Calculated properties

At the r²SCAN level, trigonal Zr3Cd2B4 [P-3m1] shows a formation energy from the elements of -0.74 eV atom⁻¹.
According to r²SCAN, tetragonal RbFeBr3 [I4/mmm] has a saturation magnetic polarisation J_s of 0.00 T.
At the r²SCAN+U level, HgFeF3 [C2/m] shows a net magnetic moment μ of 0.00 μ_B/atom.
At the r²SCAN+rVV10 level, Cs2TlAgBr6 [Fm-3m] shows a formation energy from the elements of -1.22 eV atom⁻¹.
According to r²SCAN+rVV10, GeVO4 [I41md] has a max. atomic moment of 0.80 Bohr magnetons, a saturation magnetic polarisation J_s of 0.00 T and an E(lowest non-FM order) − E(FM) of -4 meV per magnetic atom.
According to r²SCAN+rVV10, Rb2ZnSnTe4 [Fddd] has a formation energy from the elements of -0.70 eV atom⁻¹.
At the HSE level, Cs4Au2O [I4/mmm] shows a theoretical energy band gap of 1.27 eV.
According to GGA-PBE, tetragonal Ag2O (silver(I) oxide) [I4_1/amd] has a formation energy from the elements of 0.04 eV atom⁻¹. Experiment gives Ag2O (cubic, Pn-3m) a formation enthalpy of -31 kJ/mol (298 K).